compound, space group, case, functional, ¹¹B quadrupolar coupling constant C_Q [MHz], asymmetry parameter of the electric-field-gradient (EFG) tensor, net unpaired spin inside the atomic Voronoi polyhedron [electrons], site-projected net spin of s character (PAW sphere) [electrons]
BN, F-43m, "interstitial B, charge 0, spin 1/2, about C2v symmetry, nucleus: B with 4 N at 1.54 to 1.58 Å, 2.43 Å from the atom with the most spin, mean of 2 alike", HSE06 hybrid DFT, -0.25, 0.72, 0.001, 0.001